Computed values

DFT (PBE) run on InAlGa2Sb4 in Pmm2 finished: maximum distance from Ga to its first-shell neighbors = 2.725 Å
DFT (PBEsol) run on Al5GaSb3As3 in Pm, uniaxial strain ∥ [001]: +1% finished: maximum distance from Ga to its first-shell neighbors = 2.627 Å, mean transverse normal strain = -0.213 %
DFT (PBE) run on Ga3AlAs4 in Amm2, -1.5% uniaxial strain along [001] finished: maximum distance from Ga to its first-shell neighbors = 2.495 Å, mean transverse normal strain = 0.481 %
DFT (PBEsol) run on InGaAl2N4 in Cm, +1.2% uniaxial strain along [010] finished: maximum distance from Ga to its first-shell neighbors = 2.005 Å, mean transverse normal strain = -0.315 %
DFT (PBEsol) run on GaInSe2 in I222, uniaxial strain ∥ [010]: +0.5% finished: maximum distance from Ga to its first-shell neighbors = 3.373 Å, mean transverse normal strain = -0.107 %
r2SCAN meta-GGA run on Ga2Ca5As6 in Pbam, biaxially strained by +2.4% in the (100) plane finished: maximum distance from Ga to its first-shell neighbors = 2.703 Å, ε_⊥ (normal to the (100) plane) = -0.906 %
DFT (PBEsol) run on alpha-Ga4GeO8 in C2/m, +1% biaxial strain in the (010) plane finished: maximum distance from Ga to its first-shell neighbors = 2.110 Å, ε_⊥ (normal to the (010) plane) = -0.635 %
DFT (PBEsol) run on GaSc6N7 in Immm, biaxially strained by -1% in the (001) plane finished: maximum distance from Ga to its first-shell neighbors = 2.211 Å, ε_⊥ (normal to the (001) plane) = 0.505 %
DFT (PBE) run on InGaO3 in Cm, -3% biaxial strain in the (100) plane finished: maximum distance from Ga to its first-shell neighbors = 2.184 Å, ε_⊥ (normal to the (100) plane) = 5.529 %
DFT (PBE) run on Al2GaAs3 in Cmcm finished: maximum distance from Ga to its first-shell neighbors = 2.490 Å
DFT (PBE) run on AlGaScN3 in Imm2, biaxially strained by +1% in the (001) plane finished: maximum distance from Ga to its first-shell neighbors = 2.218 Å, ε_⊥ (normal to the (001) plane) = -0.407 %
DFT (PBEsol) run on Al2GaInSc2N6 in C2, under 4 GPa finished: maximum distance from Ga to its first-shell neighbors = 2.286 Å, volume strain ε_V = -1.774 %
DFT (PBEsol) run on Ga3In2N5 in C2, uniaxial strain ∥ [010]: -3% finished: maximum distance from Ga to its first-shell neighbors = 1.967 Å
DFT (PBEsol) run on GaAlIn2O6 in Cm, biaxially strained by +3% in the (100) plane finished: maximum distance from Ga to its first-shell neighbors = 1.923 Å, ε_⊥ (normal to the (100) plane) = -2.494 %
r2SCAN meta-GGA run on Ga2SrSe4 in Cccm, biaxially strained by -1.2% in the (010) plane finished: maximum distance from Ga to its first-shell neighbors = 2.448 Å, ε_⊥ (normal to the (010) plane) = 0.775 %